We ran r2SCAN+rVV10 on Cd4TeSe3 in P-43m and found that its electrons per atom (filled shells, Se 4p) is 5.2 and its band centre from the valence band top (filled shells, Se 4p) is -2.14 eV.
When ZnH4C4O4 in C2/c is calculated with r²SCAN, the electrons per atom (filled shells, O 2p) is 4.8 and the band centre from the valence band top (filled shells, O 2p) is -2.91 eV.
We ran r2SCAN+U on Pu₃Ba₄LiO₁₂ in C2/m, monoclinic and found that its electrons per atom (filled shells, O 2p) is 4.8 and its band centre from the valence band top (filled shells, O 2p) is -2.80 eV.
When NbFe3Al2 in C2/m is calculated with r²SCAN, the electrons per atom (filled shells, Nb 4d) is 4.4, the band centre from the Fermi level (filled shells, Nb 4d) is -2.69 eV, the electrons per atom (filled shells, Fe 3d) is 6.9, the band centre from the Fermi level (filled shells, Fe 3d) is -2.22 eV, the electrons per atom (filled shells, Al 3p) is 2.5 and the band centre from the Fermi level (filled shells, Al 3p) is -3.57 eV.
When MnCsS₂ in C2/c, monoclinic is calculated with r2SCAN+rVV10, the electrons per atom (filled shells, Cs 5p) is 6.0, the band centre from the valence band top (filled shells, Cs 5p) is -8.17 eV, the electrons per atom (filled shells, Mn 3d) is 5.4, the band centre from the valence band top (filled shells, Mn 3d) is -2.61 eV, the electrons per atom (filled shells, S 3p) is 4.9 and the band centre from the valence band top (filled shells, S 3p) is -2.53 eV.
When Ni₁₀MgP₃ in Fm-3m, cubic is calculated with r²SCAN, the electrons per atom (filled shells, Ni 3d) is 8.9, the band centre from the Fermi level (filled shells, Ni 3d) is -2.07 eV, the electrons per atom (filled shells, P 3p) is 3.8 and the band centre from the Fermi level (filled shells, P 3p) is -5.88 eV.
When C12H8N2O9P2VZn2 in P-1 is calculated with r2SCAN+rVV10, the electrons per atom (filled shells, O 2p) is 5.0 and the band centre from the valence band top (filled shells, O 2p) is -4.84 eV.
When BaAg2GeSe4 in I222 is calculated with r2SCAN+rVV10, the electrons per atom (filled shells, Ag 4d) is 9.8, the band centre from the valence band top (filled shells, Ag 4d) is -4.44 eV, the electrons per atom (filled shells, Ba 5p) is 6.0, the band centre from the valence band top (filled shells, Ba 5p) is -13.79 eV, the electrons per atom (filled shells, Ge 4s) is 1.3 and the band centre from the valence band top (filled shells, Ge 4s) is -10.79 eV.